compound & space group & case & experiment & method & remark & result \\
\hline
FePt2Ni9 & P4/mmm & Co substituting for Pt, 1 in 8 & - & PET-OMat-S (machine-learned potential) & - & ΔE_sub 0.39 eV \\
La2SnO & P4/nmm & (001) surface, 9.2 Å film & - & r2SCAN+D3(BJ) & - & N(E) within ~0.2 eV of E_F 0.230 states/eV per atom \\
BaSrMgS2I2 & I4mm & - & - & r2SCAN & - & volume per atom 30.9 Å^3/atom \\
Sc4Ir2Pt & R-3m & neutral scandium vacancy (V_Sc) (13-fold site), relative to the pure elements, supercell of 28 atoms & - & HSE06 & doubtful: it includes the strain energy of another functional's geometry & energy of formation 3.92 eV \\
La2YCu3O6 & C2/m & - & - & PBEsol & doubtful & harmonic average of the effective mass of holes over crystal directions 1.934 m₀ \\
Ba3PbO4 & Amm2 & - & - & HSE06+D3 & - & theoretical bandgap energy 2.71 eV \\
Ti2Nb5Mo & I4/mmm & Ta substituting for Nb (8-fold site), 4% Ta & - & r2SCAN+SOC & - & N(E) within ~0.4 eV of E_F 1.387 states/eV per atom \\
Ge3Si7C2 & P3m1 & neutral interstitial carbon (C_i), 36-atom host supercell & - & HSE06 & doubtful: the cells may differ in a second way, such as a distortion that only some of them made, so their differences needn't come from the stated change & N(E) within ~0.4 eV of E_F 0.094 states/eV per atom \\
Sr3CaAl8 & P3m1 & tin replacing aluminum (Sn_Al) (site 1 of 4), 1 in every 24 substituted & - & r2SCAN & - & N(E) within ~0.4 eV of E_F 0.457 states/eV per atom \\
In3Al2PAs4 & Imm2 & (100) slab, slab thickness = 6.2 Å & - & HSE06 & - & EA 4.60 eV \\
NbBr2I2 & Immm & tellurium replacing iodine (Te_I) (site 1 of 2), 1 in every 16 substituted & - & HSE06+D3 & - & cell parameter a 7.611 Å; lattice parameter b 8.661 Å; cell length c 10.22 Å; average distance from the dopant site to its 2 nearest neighbors 2.669 Å; change in cell volume per atom -0.093 % \\
Co2AlGe2 & - & (0001) film, about 9 Å thick (on the ordered crystal's own axes), with Ga for the outermost Ge & - & SCAN+rVV10 & - & N(E) within ~0.2 eV of E_F 0.725 states/eV per atom \\
Hf6NiPd5Ga6 & P3 & far pair & - & r2SCAN+rVV10 & - & N(E) within ~0.4 eV of E_F 0.365 states/eV per atom; defect–defect interaction energy (negative if attractive) 0.016 eV \\
Nb2Co & - & (101) film, about 10 Å thick & - & PBEsol & - & electron work function 4.18 eV \\
Ti2AgCu3 & P3m1 & - & - & MACE-MPA-0 (machine-learned potential) & - & volume per atom 14.7 Å^3/atom \\
Y2Sc3 & I4/mmm & W substituting for Sc (next to 8 Sc and 4 Y), 1 in 15 & - & PBEsol & - & cell parameter a 3.347 Å; cell length c 22.94 Å; average distance from the dopant site to its 12 nearest neighbors 3.144 Å; change in cell volume per atom -2.588 % \\
Ti5Si3 & P63/mcm & Na substituting for Ti (15-fold site), 1 in 20 & - & PBEsol & - & N(E) within ~0.4 eV of E_F 0.688 states/eV per atom \\
TlCdInBr6 & - & (11-20) film, about 10 Å thick, with I for the outermost Br & - & HSE06 & - & EA 3.69 eV \\
Sn5SiGe4 & Cm & - & - & HSEsol & doubtful: it includes the strain energy of another functional's geometry & excess enthalpy over a mechanical mixture of Cm SnGe and Cm SnSi 2.960 meV atom⁻¹ \\
Ba2Ga2SnGeSb6 & Pm & - & - & GAM & - & formation energy from the elements -0.18 eV/atom \\
Ag12In6Sn & R-3 & neutral antisite tin on the silver sublattice (Sn_Ag) (10-fold site), relative to the pure elements, supercell of 38 atoms & - & PBEsol & - & energy of formation 0.08 eV \\
Nb4ZnSi & P4/mcc & aluminum replacing silicon (Al_Si), 1 in every 4 substituted & - & SevenNet-0 (machine-learned potential) & - & ΔE_sub 1.50 eV \\
Cu2HfSe3 & P21/m & - & - & r2SCAN+D3(BJ) & - & formation energy from the elements -0.80 eV/atom \\
rhombohedral aluminium carbide & R-3m & - & band gap = 3.0 eV (approximate value) & rVV10 & - & theoretical largest eigenvalue gap in the neighborhood of the Fermi level 1.478 eV; theoretical energy separation between the highest filled and lowest empty states 1.478 eV \\
potassium indium tungstate & P-3m1 & neutral oxygen vacancy (V_O) (3-fold site), 36-atom host supercell & - & HSE06 & - & theoretical largest eigenvalue gap in the neighborhood of the Fermi level 4.331 eV; theoretical energy separation between the highest filled and lowest empty states 4.331 eV \\
Nb4W3Mo4 & C2/m & (110) slab, slab thickness = 4.4 Å & - & HISS & doubtful: it includes the strain energy of another functional's geometry & surface energy σ 3.31 J m-2 \\
orthorhombic Cu$_2$S$_4$SiZn & - & substitutional boron on the zinc site, 1/4 substitution & - & r2SCAN & - & cell parameter a 7.354 Å; lattice parameter b 6.312 Å; cell length c 6.011 Å; average distance from the dopant site to its 4 nearest neighbors 1.993 Å; change in cell volume per atom -2.650 % \\
Ga3As2Sb & P31m & (10-10) surface, 12.3 Å film & - & r2SCAN & - & avg. NN distance r_NN 2.470 Å; height difference between the highest and lowest nuclei in the film 11.05 Å; closest atom–atom distance 2.405 Å \\
Mg4PdZn2 & - & (0001) film, about 7 Å thick (on the ordered crystal's own axes), with Cd for the outermost Mg & - & HSE06 & - & electron work function 4.04 eV \\
Rb2TiF5 & Immm & (010) slab, slab thickness = 12.6 Å & - & r2SCAN+D3(BJ)-ATM & - & surface energy σ 0.56 J m-2 \\
La8AuZn2 & C2/m & (100) slab, slab thickness = 9.0 Å & - & PBEsol & - & electron work function 3.04 eV \\
Ag2In5Sn & Cm & - & - & PBEsol & - & closest atom–atom distance 2.903 Å \\